Calculated properties

When an In atom (bonded to 6 O at 2.11 to 2.39 Å) in a-InGaZnO4 cooled at a rate of 3 × 10¹² K/s (pristine, quenched model 7) is calculated with r2SCAN (remark: such values missed their lab check, which had only other elements; a learned potential made the glass), the quadrupole coupling C_Q of ¹¹⁵In is 244 MHz and the field-gradient asymmetry η is 0.26.